DFT results

Task: estimate the PET-OMat-S (machine-learned potential) result for Au<sub>2</sub>HfS<sub>3</sub> (Cc).
Answer: incompressibility 6 GPa